Q: What does r2SCAN+rVV10 give for rubidium hafnium sulfide (Rb2HfS3) (P6_3/mcm, hexagonal) (remark: the crystal is unstable)?
A: The ΔE for S(s) release is 2.52 eV/atom.